{"formula": "monoclinic zirconia", "case": "(Mg_{Zr} + Sc_{Zr}) complex, charge -1", "xc": "r²SCAN", "remark": "such values missed their lab check", "initial-state O 1s binding-energy shift from the perfect crystal (one atom 3.1 Å from the defect's centre, the 3rd highest in value of 3 sorts there) [eV]": -0.32, "initial-state O 1s binding-energy shift from the perfect crystal (one atom 3.1 Å from the defect's centre, the 2nd highest in value of 3 sorts there) [eV]": -0.21, "initial-state O 1s binding-energy shift from the perfect crystal (one atom 3.1 Å from the defect's centre, the highest in value of 3 sorts there) [eV]": 2.10, "initial-state O 1s binding-energy shift from the perfect crystal (one atom 3.2 Å from the defect's centre) [eV]": -0.54, "initial-state O 1s binding-energy shift from the perfect crystal (one atom 3.8 Å from the defect's centre) [eV]": -0.23, "initial-state O 1s binding-energy shift from the perfect crystal (one atom 3.9 Å from the defect's centre) [eV]": -0.39}